Computed values

When PdCoO₂ delafossite (-1% uniaxial strain along [0001]) is calculated with DFT-r2SCAN, the density of states N(E) averaged over approximately E_F ± 0.2 eV is 0.118 states/eV per atom, the strain energy E_s is 1.683 meV atom⁻¹ and the uniaxial stress σ (positive in tension) is -5.268 GPa. We ran DFT-PBEsol on Cs₂Rb₂Hg₂PAs [Pm] and found that its density of states N(E) averaged over approximately E_F ± 0.2 eV is 0.239 states/eV per atom. We ran DFT-PBEsol on InGa₄As₃Sb₂ [R3m] and found that its density of states N(E) averaged over approximately E_F ± 0.2 eV is 0.031 states/eV per atom. We ran DFT-PBEsol on the Fe-Rh-Pd compound FeRhPd [P4/nmm] and found that its density of states N(E) averaged over approximately E_F ± 0.2 eV is 1.092 states/eV per atom, its DOS spin polarization near E_F is 2.02 %, its maximum local spin moment is 2.759 μB, its magnetocrystalline anisotropy per atom (positive favours an easy axis over an easy plane) is 0.049 meV atom⁻¹, its MAE per unit volume (positive for easy-axis anisotropy) is 0.598 MJ/m³ and its orbital magnetic moment μ_L of the most magnetic species is 0.060 μB.